Calculated properties

| Formula | Space group | Method | Density [g/cm³] | Energy above competing phases [meV/atom] | Cohesive energy [eV/atom] | States at Fermi level [per eV per atom] |
|---|---|---|---|---|---|---|
| Li₂Ag₅In | P4/mmm, No. 123 | r²SCAN | 8.09 | 20 | 2.64 | 0.29 |